crystal & space group & case & method & ionization potential [eV] \\
\hline
scandium indium nitride (ScInN$_{2}$) & No. 123 & (110) slab, 9.1 Å film & hybrid DFT (HSE06) & 4.2 \\